Simulation summary

compound, symmetry, theory, ΔEf [eV atom⁻¹], measured
orthorhombic TaVGe2, Pbam, r2SCAN, -0.27, -
tetragonal NiTh4N4, P4/nmm, r2SCAN, -1.49, -
tetragonal Cs2BiH, I4mm, r2SCAN, -0.39, -
rhombohedral AlMo3O6, R-3, r2SCAN+U, -2.27, -
monoclinic BiAuO2, P21/m, r2SCAN, -0.82, -
ScNbF7, P21, HSE06+D3, -3.54, -
trigonal MoIrAl3, P-3m1, r2SCAN, -0.57, -
hexagonal CoTe (cobalt(II) telluride), P63/mmc, r2SCAN+rVV10, -0.06, "formation enthalpy = -37.6 kJ/mol (NiAs type, 298 K)"
Sc2Mn3Co, Cmcm, r2SCAN, -0.16, -
tetragonal SrTa2H7, I41md, r2SCAN, -0.32, -
monoclinic TaV2C2, C2/m, r2SCAN, -0.63, -
tetragonal LiCr2AlSi2, P4mm, r2SCAN, -0.09, -
BaPd3Si5, C2/m, r2SCAN, -0.50, -
tetragonal Lu2Ta3ReRu8OsSn5, I-4m2, r2SCAN, -0.43, -
orthorhombic Al2MoBO6, Pnma, r2SCAN+U, -2.83, -
orthorhombic TlPb2BiO4, Pmn21, r2SCAN+rVV10, -1.18, -
ScTiO3, R-3, r2SCAN, -3.45, -
Hg2OS, P1, r2SCAN+rVV10, -0.52, -
monoclinic La3ScGe3, C2/c, r2SCAN, -0.91, -
tetragonal Mg11Mn7V6O24, P-4m2, r2SCAN+U, -2.48, -
monoclinic CuPdTe3, P21/m, r2SCAN+rVV10, -0.23, -
cubic Rb2PbCl6 (rubidium hexachloroplumbate), Fm-3m, HSEsol, -1.42, "formation enthalpy = -1293 kJ/mol (single crystal, 298 K)"
trigonal IrO2 (iridium oxide), P-3m1, r2SCAN+rVV10, -0.67, IrO2 (P42/mnm): formation enthalpy = -241.5 kJ/mol (298 K)
orthorhombic Ru6Si, Cmcm, r2SCAN, -0.05, -
rhombohedral As9F, R3, r2SCAN+rVV10, -0.23, -
Sc3S4, Fd-3m, r2SCAN, -2.08, -
monoclinic NaSrHgCdGeBi, P21/m, r2SCAN, -0.45, -
tetragonal Ta5Ni2C5, I4/mmm, r2SCAN, -0.54, -
monoclinic Sr3RhO5, C2/c, r2SCAN, -2.38, -
monoclinic NiZrF7, P21/c, r2SCAN+U+rVV10, -3.04, -
hexagonal Ag4Se, P-6, r2SCAN+rVV10, 0.09, -
hexagonal CoPb, P6/mmm, r2SCAN, 0.38, -